formula	case	functional	remark	result
the reaction Co(iPr-amd)2* → Co(iPr-amd)* + iPr-amd* on Co/Si-terminated CoSi(100) precovered with 10.2 H per nm²	1.56 nm² cell, iPr-amd: N,N'-diisopropylacetamidinate	optB88-vdW//rev-vdW-DF2	the same calculation in rev-vdW-DF2 missed its lab check on clean surfaces' barriers; only an estimate, as no saddle converged	apparent activation energy relative to the gas-phase reactant -2.38 eV
reaction MoCp2Cl2* → Mo(cyclo[CCHCHCHCH])CpCl2* + H* on Mo(110) precovered with 1.7 (Cp) per nm²	surface cell area 1.75 nm²	RPBE//rev-vdW-DF2	the barrier may be too low, as DFT didn't follow the whole path; any barrier to entering the layer is left out	apparent activation energy relative to the gas-phase reactant 0.44 eV
O abstraction from HCHO* forming CH2* and O* on Ir(111) functionalized with 3.1 acac per nm²	1.61 nm² cell, acac: acetylacetonate	r2SCAN+rVV10//rev-vdW-DF2	the same calculation in rev-vdW-DF2 missed its lab check on clean surfaces' barriers; the layer has a lower arrangement that the search missed; the barrier may be too high, as the path starts above the reactants' lowest state; the search may have missed a lower arrangement of the layer	apparent activation energy relative to the gas-phase reactant 0.41 eV
the reaction SiH3Cl* → SiH2Cl* + H* on Ru/Si-terminated CsCl-type RuSi(110) precovered with 13.4 O per nm²	0.97 nm² cell	optB88-vdW//rev-vdW-DF2	the same calculation in rev-vdW-DF2 missed its lab check on clean surfaces' barriers; the layer has a lower arrangement that the search missed; the surface itself rearranges; counts from the reactant's rearranged layer; may include a further rebuilding of the surface	apparent activation energy relative to the gas-phase reactant 1.23 eV
dissociation of adsorbed Pt(CH2CHCH2)2 into adsorbed Pt(CH2CHCH2)(CH2CHCH) and adsorbed H on the Si-terminated (011) surface of PtSi (b < a < c setting) precovered with 17.7 Pt per nm²	surface cell area 1.58 nm²	r2SCAN+rVV10//rev-vdW-DF2	the same calculation in rev-vdW-DF2 missed its lab check on clean surfaces' barriers; DFT didn't follow the whole path	apparent activation energy relative to the gas-phase reactant -2.31 eV
dissociation of adsorbed HCOOH into adsorbed COOH and H on Ru(0001) with 1.9 preadsorbed Cp ligands per nm²	surface cell area 1.59 nm²	r2SCAN+rVV10//rev-vdW-DF2	the same calculation in rev-vdW-DF2 missed its lab check on clean surfaces' barriers; any barrier to entering the layer is left out; the top lies below the separated reactants or products	apparent activation energy relative to the gas-phase reactant -0.93 eV
the reaction Cu(hfac)(cod)* → Cu(cyclo[CCH2CH2CHCHCH2CH2CH])(hfac)* + H* on Al-terminated θ-CuAl2(001) precovered with 3.8 CH3 per nm²	1.83 nm² cell, cod: 1,5-cyclooctadiene, hfac: hexafluoroacetylacetonate	optB88-vdW//rev-vdW-DF2	the same calculation in rev-vdW-DF2 missed its lab check on clean surfaces' barriers; the surface itself rearranges; the search may have missed a lower arrangement of the layer; the barrier may be too low, as DFT didn't follow the whole path	apparent activation energy relative to the gas-phase reactant -2.42 eV
cleavage of MoO2Br2* into MoOBr2* + O* on a Mo3Si(110) slab terminated by Si and pre-covered by 7.4 CH3 per nm²	surface cell area 1.35 nm²	rev-vdW-DF2	this method missed its lab check on clean surfaces' barriers; the layer has a lower arrangement that the search missed; the layer rearranges into a higher form than its reference, and a lower one may exist	apparent activation energy relative to the gas-phase reactant -0.55 eV; coverage-induced shift of the transition-state energy from its clean-surface value, both relative to the gas phase 2.06 eV